Computed values

Within r2SCAN, averaged at 300 K, CaHgO$_{2}$ [R$\bar{3}$m] is found to have a ⟨m$_{h}$*⟩ of 1.54 mₑ.
Within r2SCAN+D4, averaged at 300 K, AgNO3·H2O [P1] is found to have a ⟨m$_{h}$*⟩ of 2.08 mₑ.
Within r2SCAN, averaged at 300 K, InGeO$_{3}$ [P$\bar{3}$1m] is found to have a ⟨m$_{h}$*⟩ of 0.73 mₑ.
Within r2SCAN, averaged at 300 K, antimony sulfobromide (SbSBr) [Pnma] is found to have a ⟨m$_{h}$*⟩ of 1.04 mₑ.
Cs$_{2}$AsP$_{2}$ [Fmmm] was studied in r2SCAN, averaged at 300 K, where its ⟨m$_{h}$*⟩ equals 0.927 mₑ.
magnesium indium selenide (MgIn$_{2}$Se$_{4}$) [Imma] was studied in r2SCAN+rVV10, averaged at 300 K, where its ⟨m$_{h}$*⟩ equals 1.04 mₑ.
Ga$_{2}$AsSeBr [Pmn2$_{1}$] was studied in r2SCAN, averaged at 300 K, where its ⟨m$_{h}$*⟩ equals 0.36 mₑ.
Within r2SCAN, averaged at 300 K, NaMnSb [P4/nmm] is found to have a ⟨m$_{h}$*⟩ of 0.63 mₑ.
Within r2SCAN, averaged at 300 K, alpha-PbO2-type GeO2 [Pbcn] is found to have a ⟨m$_{h}$*⟩ of 2.301 mₑ.
CdGeSiO5 [P21] was studied in a calculation of effective masses (r2SCAN on HSE06's structure, without spin-orbit coupling), where its ⟨m$_{h}$*⟩ equals 11.25 mₑ, its electron density-of-states effective mass equals 0.47 mₑ, its effective electron mass m$_{n}$* in the direction of lowest mass equals 0.45 mₑ, its electron effective mass in the heaviest direction equals 0.51 mₑ, its energy of the next band above the CBM at the same k-point, relative to the CBM equals 2.92 eV and its hole density-of-states effective mass equals 8.72 mₑ.
Within a calculation of effective masses (r2SCAN on HSE06's structure, without spin-orbit coupling), chalcopyrite BeSiAs$_{2}$ is found to have a ⟨m$_{h}$*⟩ of 0.36 mₑ, an electron density-of-states effective mass of 1.03 mₑ, an effective electron mass m$_{n}$* in the direction of lowest mass of 0.30 mₑ, an electron effective mass in the heaviest direction of 0.37 mₑ, an energy of the next band above the CBM at the same k-point, relative to the CBM of 0.22 eV and a hole density-of-states effective mass of 1.09 mₑ.
Within a calculation of effective masses (r2SCAN on HSE06's structure, without spin-orbit coupling), CuGa2Si2As5 [C2] is found to have a ⟨m$_{h}$*⟩ of 0.30 mₑ, an electron density-of-states effective mass of 0.52 mₑ, an effective electron mass m$_{n}$* in the direction of lowest mass of 0.14 mₑ, an electron effective mass in the heaviest direction of 0.23 mₑ, an energy of the next band above the CBM at the same k-point, relative to the CBM of 1.60 eV and a hole density-of-states effective mass of 0.46 mₑ.
ArAs2 [P63/mmc] was studied in r2SCAN+D4, averaged at 300 K, where its ⟨m$_{h}$*⟩ equals 0.42 mₑ.
Ruddlesden-Popper strontium orthostannate [I4/mmm] was studied in a calculation of effective masses (r2SCAN on HSE06's structure, without spin-orbit coupling), where its ⟨m$_{h}$*⟩ equals 1.63 mₑ, its electron density-of-states effective mass equals 0.37 mₑ, its effective electron mass m$_{n}$* in the direction of lowest mass equals 0.36 mₑ, its electron effective mass in the heaviest direction equals 0.42 mₑ, its energy of the next band above the CBM at the same k-point, relative to the CBM equals 1.85 eV and its hole density-of-states effective mass equals 3.26 mₑ.
Within r2SCAN+D4, averaged at 300 K, Sb3AsO2S4 [P21] is found to have a ⟨m$_{h}$*⟩ of 1.07 mₑ.
Hg2AsBr [Pmma] was studied in r2SCAN+D4, averaged at 300 K, where its ⟨m$_{h}$*⟩ equals 0.46 mₑ.